According to r2SCAN meta-GGA, a (110)-oriented La8 Zn1 surface (space group No. 139) (22.6-Å-thick slab) has an E_vac − EF of 2.88 eV.

According to DFT (PBEsol), K substituting for Sr in SrAu4Sn (space group F-43m) (1 in 4) (remark: doubtful) has a substitution energy of 1.86 eV.